Calculated properties

Q: What does r2SCAN meta-GGA give for K$_2$Mg$_4$SiAs$_2$ [I4/mmm] (temperature: 300)?
A: The r2SCAN BTE lattice thermal conductivity along c at 300 K is 1.53 W/(m K).

Q: What does HSE06 hybrid DFT give for SrZnTaN$_3$ [Cc]?
A: The ε$_s$ is 12.

Q: What does DD-r²SCANH with spin-orbit coupling give for GeSi$_2$ [P4$_2$/ncm]?
A: The difference between the lowest direct and fundamental band gaps (E$_{dir}$ − E$_g$) in DD-r2SCANH is 0.97 eV.

Q: What does r2SCAN meta-GGA give for Ba$_2$HgF$_6$(11$\bar{2}$1) [P$\bar{3}$m1]?
A: The surface energy σ is 0.3 J m⁻².

Task: estimate the r2SCAN meta-GGA result for Ba$_3$Sc$_2$IrO$_9$ [P$\bar{3}$m1].
Answer: elastic shear modulus 81 GPa and E-modulus 203 GPa

Task: estimate the DFT (PBEsol) result for Na$_2$(CO$_2$)(C$_2$O$_4$) [C2/c].
Answer: volume per atom 14 Å³/atom

Task: estimate the the Wannier-Mott model (on r²SCAN's masses and permittivity) result for Zn$_3$Ga$_3$N$_5$ [P2/m].
Answer: Wannier-Mott exciton binding energy 0.019 eV and Wannier-Mott exciton radius 54.2 Å

Task: estimate the r2SCAN meta-GGA result for Al$_2$WSi$_2$O$_3$N$_4$ [P3m1].
Answer: heat of formation -1.9 eV/atom